According to ωB97M-V//ωB97X-D3(BJ), the gas-phase dissociative ionization e⁻ + V(OH)(OEt)3 → V(OH)(OEt)2 + OEt⁺ (rearranged) + 2 e⁻ (remark: not checked against measurements) has a thermodynamic threshold (T = 0 K) of 9.58 eV. According to r2SCAN-D4//ωB97X-D3(BJ), the gas-phase ion-pair formation e⁻ + SbCl2(OSiMe3) → SbCl(OSiMe3)⁺ + Cl⁻ + e⁻ (remark: not checked against measurements) has a thermodynamic threshold (T = 0 K) of 7.39 eV. According to PBE0-D3(BJ)//ωB97X-D3(BJ), dissociative electron capture by gaseous BH2(NiPr2) to form the BH2⁻ anion and neutral NiPr2 (remark: not checked against measurements; a ground state's spin is unsure) has a thermodynamic threshold (T = 0 K) of 5.03 eV. According to PBE0-D3(BJ)//ωB97X-D3(BJ), the gas-phase dissociative ionization e⁻ + SbCl2(NEt2) → SbCl(NEt2)⁺ + Cl + 2 e⁻ (remark: not checked against measurements) has a thermodynamic threshold (T = 0 K) of 10.10 eV. According to B2GP-PLYP-D3(BJ)//ωB97X-D3(BJ), the gas-phase dissociative electron attachment e⁻ + Te(NH2)(OtBu) → Te(OtBu) + NH2⁻ (remark: not checked against measurements) has a thermodynamic threshold (T = 0 K) of 1.71 eV. According to B2GP-PLYP-D3(BJ)//ωB97X-D3(BJ), the gas-phase dissociative ionization e⁻ + Hf(EtCp)(NMe2)2 → Hf(EtCp)(NMe2) + NMe2⁺ (rearranged) + 2 e⁻ (remark: not checked against measurements) has a thermodynamic threshold (T = 0 K) of 9.85 eV. At the r2SCAN-D4//ωB97X-D3(BJ) level, the gas-phase dissociative ionization e⁻ + W(CO)4(thf) → W(CO)3(thf)⁺ + CO + 2 e⁻ (thf: tetrahydrofuran) (remark: not checked against measurements) shows a thermodynamic threshold (T = 0 K) of 9.03 eV. At the PBE0-D3(BJ)//ωB97X-D3(BJ) level, the gas-phase dissociative ionization e⁻ + TiCl3(dmae) → TiCl2(dmae) + Cl⁺ + 2 e⁻ (dmae: 2-dimethylaminoethoxo) (remark: not checked against measurements) shows a thermodynamic threshold (T = 0 K) of 16.44 eV. At the r2SCAN-D4//ωB97X-D3(BJ) level, the gas-phase dissociative ionization e⁻ + MgCp(iPr) → Mg(iPr) + Cp⁺ + 2 e⁻ (remark: not checked against measurements) shows a thermodynamic threshold (T = 0 K) of 11.60 eV. At the CCSD(T)//ωB97X-D3(BJ) level, electron-impact cracking of W(CO)3(N2) gas to W(CO)2(N2)⁺ + CO + 2e⁻ (remark: not checked against measurements; a large triples correction) shows a thermodynamic threshold (T = 0 K) of 9.97 eV. According to CCSD(T)//ωB97X-D3(BJ), the gas-phase dissociative electron attachment e⁻ + SiCl3(NEt2) → SiCl2(NEt2)⁻ + Cl (remark: not checked against measurements) has a thermodynamic threshold (T = 0 K) of 2.45 eV. According to CCSD(T)//ωB97X-D3(BJ), the gas-phase dissociative electron attachment e⁻ + SiMe3(CF3) → SiMe3 + CF3⁻ (remark: not checked against measurements) has a thermodynamic threshold (T = 0 K) of 2.29 eV. According to PBE0-D3(BJ)//ωB97X-D3(BJ), the gas-phase dissociative ionization e⁻ + AsH(OiPr)2 → AsH(OiPr) + OiPr⁺ (rearranged) + 2 e⁻ (remark: not checked against measurements) has a thermodynamic threshold (T = 0 K) of 8.65 eV. According to ωB97M-V//ωB97X-D3(BJ), the gas-phase ion-pair formation e⁻ + NbCl5(py) → NbCl4(py)⁺ + Cl⁻ + e⁻ (py: pyridine) (remark: not checked against measurements) has a thermodynamic threshold (T = 0 K) of 6.45 eV. At the ωB97M-V//ωB97X-D3(BJ) level, the gas-phase dissociative ionization e⁻ + Se(NEtMe)2 → Se(NEtMe) + NEtMe⁺ (rearranged) + 2 e⁻ (remark: not checked against measurements) shows a thermodynamic threshold (T = 0 K) of 6.94 eV.